First-principles data

We ran GFN1-xTB (tight binding) on NbS2 (niobium disulfide) [P6_3/mmc] (remark: doubtful: it relaxed to a cell whose proportions differ from the given one's by over 8%) and found that its density of states within about 0.4 eV of the Fermi level is 0.926 states/eV per atom.